Simulation summary

PW91 run on LaFeSi (P4/nmm) (remark: doubtful: it includes the strain energy of another functional's geometry) finished: formation energy per atom = -0.5 eV atom⁻¹
MACE-MPA-0 (machine-learned potential) run on ZnSiN2 (R3m) finished: elastic stiffness coefficient c44 = 68.52 GPa
PBE+D3(BJ) run on ordered Hf0.5Zr0.5Se2 (P21/m) finished: length of lattice vector a = 8.840 angstrom, b = 3.734 angstrom, cell parameter along the c axis = 8.851 angstrom, conventional unit cell angle β = 93.58 degrees
r²SCAN run on ThOSe (P4/nmm) finished: formation energy per atom = -3.2 eV atom⁻¹
r2SCANh run on Zr3TiPd4Sn4 (P-43m) finished: calculated energy band gap = 1.0 eV
r2SCAN+D3(BJ) run on B4N2AsP (P1) finished: cell volume per atom = 10 Å3/atom
MACE-MPA-0 (machine-learned potential) run on ordered Si0.5Ge0.5 (0 0 1) (Pnma), 3.4 Å film, hydrogen-capped finished: excess energy per unit surface area vs. the bulk and free H2 molecules = 0.077 J/m2
PBE+D3 run on zinc-blende InP (1 1 0) (F-43m), 12.4 Å film finished: ionization potential (IP) = 5.1 eV [measured: ionisation energy 5.69 eV ((110) face, photothreshold)]